{"formula": "C3H14FInN2O6P2", "sg": "P-1", "xc": "r2SCAN+rVV10 shifted to the HSE06 gap", "refractive index at long wavelengths": 1.59, "electronic permittivity": 2.53, "refractive index at 589 nm": 1.60, "birefringence at long wavelengths": 0.017, "birefringence at 589 nm": 0.018, "Abbe number": 70}
{"formula": "GaIrRuSi", "sg": "F-43m", "xc": "r2SCAN", "interband ε2 (3 eV)": 16, "interband ε2 (5 eV)": 8.7}
{"formula": "AgBaIn2Ir", "sg": "P4/mmm", "xc": "r2SCAN", "reflectance (450 nm) [%]": 46, "reflectance (550 nm) [%]": 42, "reflectance (633 nm) [%]": 40, "reflectance (650 nm) [%]": 39}
{"formula": "Ag2AsBiSr2", "sg": "P-6m2", "xc": "r2SCAN+rVV10", "shear modulus [GPa]": 28.5, "Young's modulus [GPa]": 71.5, "Poisson ratio": 0.25, "density [g/cm³]": 6.90, "hydrostatic bulk modulus [GPa]": 44.6, "universal anisotropy index": 0.38}
{"formula": "CrMgO10Si4", "sg": "P4/ncc", "xc": "r2SCAN+U", "net magnetic moment [μB/atom]": 0.00}
{"formula": "Mn2O7Pt2", "sg": "Fd-3m", "xc": "r2SCAN+U", "elastic constant (C11) [GPa]": 343, "elastic constant (C12) [GPa]": 105, "elastic constant (C44) [GPa]": 76.5}
{"formula": "Cs2Zn3Se4", "sg": "Ibam", "xc": "r2SCAN+rVV10 shifted to the HSE06 gap", "refractive index at long wavelengths": 2.25, "electronic permittivity": 5.07, "refractive index at 589 nm": 2.36, "birefringence at long wavelengths": 0.062, "birefringence at 589 nm": 0.075, "Abbe number": 15}
{"formula": "Br2F8Mn", "sg": "P-1", "xc": "r2SCAN+rVV10", "mean electron effective mass [m_e]": 11.00}